Calculated properties

crystal; system; functional; remark; transition-state energy referenced to the reactants at infinite separation [eV]; activation barrier from the adsorbed state [eV]; TS energy on the inhibited surface relative to that on the uninhibited surface, each at its best site [eV]
clean (110) surface of tungsten; "reaction Hf(NEtMe)4 → C12H31HfN4* + H* (by C-H scission; Hf(NEtMe)4 = tetrakis(ethylmethylamido)hafnium) at a full inhibitor layer of aniline (bound by aniline → C6H6N* + ½ H2; 2.7 per nm²), surface cell area 1.48 nm²"; optB88-vdW//r2SCAN+rVV10; not checked against measurements; -0.19; 1.04; 2.53